Simulation summary

With ωB97M-V/SMD//B3LYP-D4, we obtain for the hydrolysis of the Ge-Ge bond in Ge(OH)<sub>3</sub>-GeH<sub>3</sub> (a cluster model of germanium) in aqueous solution (3 additional explicit water molecules, pure water, associative mechanism) (remark: this method missed its lab check) a G(reactant complex) − G(separated reactants) at 25 °C of 15.0 kJ mol⁻¹, a ΔG of the first intermediate (adduct) vs. separated reactants at 25 °C of 90.5 kJ mol⁻¹, a free energy of the Ge–Ge cleavage transition state TS2 at 25 °C relative to the reactants at infinite separation of 156.9 kJ mol⁻¹, a ΔG(separated reactants → Int2) at 25 °C, with the bond cleaved and a new substituent on the central atom of 155.3 kJ mol⁻¹, a ΔG(separated reactants → TS3) at 25 °C with 2 H transfers in TS3 of 160.3 kJ mol⁻¹ and a relative Gibbs energy of the post-reaction complex (25 °C, separated reactants as zero) of 17.6 kJ mol⁻¹.

With PBE0-D3(BJ)/SMD//B3LYP-D4, we obtain for the breaking of the W-O bond in a cluster model of WO<sub>3</sub>, WO<sub>2</sub>(OH)-OWO<sub>2</sub>OH, on reaction with OH⁻ in the aqueous phase (3 extra explicit H2O, [etchant] = 1 M, hydrolysis pathway) (remark: this method missed its lab check; includes the metal's uptake of water; the metal may hold too few waters; forms with a further bridge, which can be much lower, were left out) a G(reactant complex) − G(separated reactants) at 25 °C of -112.0 kJ mol⁻¹, a Gibbs free energy of activation for W–O bond cleavage at 25 °C relative to the separated reactants of -79.8 kJ mol⁻¹ and a relative Gibbs energy of the post-reaction complex (25 °C, separated reactants as zero) of -92.6 kJ mol⁻¹.

With PBE0-D3(BJ)/SMD//B3LYP-D4, we obtain for Si-Si bond oxidation by H<sub>2</sub>O<sub>2</sub> in water (silicon cluster model Si(SiH<sub>3</sub>)<sub>2</sub>(OH)-SiH<sub>3</sub>) (multistep oxidation in 1 M etchant with 2 extra explicit solvent waters) (remark: this method missed its lab check) a G(reactant complex) − G(separated reactants) at 25 °C of 14.8 kJ mol⁻¹, a ΔG<sub>IM</sub> relative to the sum of the isolated reactants (adduct intermediate, T = 25 °C) of 87.2 kJ mol⁻¹, a Gibbs free energy change from the separate reactants to transition state 2 (Si–O bond formation, Si–Si and O–O bond rupture, H transfer) at 25 °C of 95.8 kJ mol⁻¹ and a relative Gibbs energy of the post-reaction complex (25 °C, separated reactants as zero) of -483.5 kJ mol⁻¹.

With ωB97M-V/SMD//B3LYP-D4, we obtain for the cleavage of the Sn–O bond by HF in water for the Sn(OH)<sub>3</sub>-OSn(OH)<sub>3</sub> cluster model of SnO<sub>2</sub> (1 further explicit water, etchant at 1 mol/L, a path on which the metal first binds the new group) (remark: this method missed its lab check; includes the metal's uptake of water; the metal may hold too few waters; forms with a further bridge, which can be much lower, were left out) a G(reactant complex) − G(separated reactants) at 25 °C of -6.0 kJ mol⁻¹, a Gibbs energy of activation for TS1 measured from the separated reactants (Sn-F formation and H transfer, 25 °C) of -1.8 kJ mol⁻¹, a relative Gibbs energy ΔG of the intermediate (bond uncleaved, incoming non-water group bound to the metal, 25 °C, separated reactants as zero) of -61.6 kJ mol⁻¹, a Gibbs energy at 25 °C of the second transition state, where the tin–oxygen bond breaks, referenced to infinitely separated reactants of -7.4 kJ mol⁻¹ and a relative Gibbs energy of the post-reaction complex (25 °C, separated reactants as zero) of -8.0 kJ mol⁻¹.

With ωB97M-V/SMD//B3LYP-D4, we obtain for Si-Si bond cleavage in Si(SiH<sub>3</sub>)<sub>2</sub>(OH)-SiH<sub>3</sub> (a cluster model of silicon) by HF in aqueous solution (3 extra explicit H2O, [etchant] = 1 M, associative pathway) (remark: this method missed its lab check) a G(reactant complex) − G(separated reactants) at 25 °C of 19.6 kJ mol⁻¹, a Gibbs energy change at 25 °C on going from the separated reactants to transition state 1 (Si-F formation accompanied by 2 H transfers) of 66.0 kJ mol⁻¹, a ΔG<sub>IM</sub> relative to the sum of the isolated reactants (adduct intermediate, T = 25 °C) of 65.5 kJ mol⁻¹, a G<sub>rel</sub> of TS2 (Si–Si scission + 2 H transfers, 25 °C, zero at isolated reactants) of 93.2 kJ mol⁻¹ and a relative Gibbs energy of the post-reaction complex (25 °C, separated reactants as zero) of -84.4 kJ mol⁻¹.

With PBE0-D3(BJ)/SMD//B3LYP-D4, we obtain for the cleavage of the Si–O bond by HF in water for the SiF<sub>3</sub>-OSiF<sub>3</sub> cluster model of SiO<sub>2</sub> (3 extra explicit H2O, [etchant] = 1 M, associative pathway) (remark: this method missed its lab check) a G(reactant complex) − G(separated reactants) at 25 °C of 29.0 kJ mol⁻¹, a Gibbs energy change at 25 °C on going from the separated reactants to transition state 1 (Si-F formation accompanied by 2 H transfers) of 30.9 kJ mol⁻¹, a ΔG of the first intermediate (adduct) vs. separated reactants at 25 °C of -11.6 kJ mol⁻¹, a ΔG(separated reactants → transition state 2) for forming the Si–O bond at 25 °C of 4.9 kJ mol⁻¹, a relative free energy at 25 °C of the adduct formed as the second intermediate, with the sum of the isolated reactants set to zero of 5.2 kJ mol⁻¹ and a relative Gibbs energy of the post-reaction complex (25 °C, separated reactants as zero) of 5.3 kJ mol⁻¹.

Calculations on the NH<sub>3</sub>-induced splitting of the Si–N bond in a water-solvated silicon nitride cluster (Si(OH)<sub>3</sub>-NHSiH<sub>3</sub>) (3 extra explicit H2O, [etchant] = 1 M, associative pathway) with LC-ωPBE-D3(BJ)/SMD//B3LYP-D4 (remark: this method missed its lab check) yield a G(reactant complex) − G(separated reactants) at 25 °C of 14.6 kJ mol⁻¹, a Gibbs energy of activation for TS1 measured from the separated reactants (Si-O formation and H transfer, 25 °C) of 59.5 kJ mol⁻¹, a ΔG of the first intermediate (adduct) vs. separated reactants at 25 °C of 54.7 kJ mol⁻¹, a Gibbs energy ΔG of transition state 2 (transfer of hydrogen) relative to the infinitely separated reactants at 25 °C of 59.9 kJ mol⁻¹, a relative free energy at 25 °C of the adduct formed as the second intermediate, with the sum of the isolated reactants set to zero of 32.6 kJ mol⁻¹ and a ΔG(TS3, Si–N formation) vs. separated reactants at 25 °C of 85.3 kJ mol⁻¹.

With r²SCAN-D4/SMD//B3LYP-D4, we obtain for the aqueous cleavage of the B-O bond of B(OH)2-OH by H2O2 (keeping its O-O bond) (3 extra explicit H2O, [etchant] = 1 M, associative pathway) (remark: this method missed its lab check) a G(reactant complex) − G(separated reactants) at 25 °C of 18.8 kJ mol⁻¹, a ΔG of the first intermediate (adduct) vs. separated reactants at 25 °C of 46.4 kJ mol⁻¹, a relative free energy at 25 °C of the adduct formed as the second intermediate, with the sum of the isolated reactants set to zero of 41.5 kJ mol⁻¹, a ΔG(TS3, B–O cleavage) vs. separated reactants at 25 °C of 47.6 kJ mol⁻¹ and a relative Gibbs energy of the post-reaction complex (25 °C, separated reactants as zero) of 20.7 kJ mol⁻¹.